Calculated properties

diamond (C), Mn at an interstitial site (Mnᵢ), charge state +1
functional: HSE06 (partly with r²SCAN force constants) + T-matrix
remark: not checked against measurements; from a small supercell, whose images affect the defect strongly
resonance frequency for phonon scattering: 6.1 THz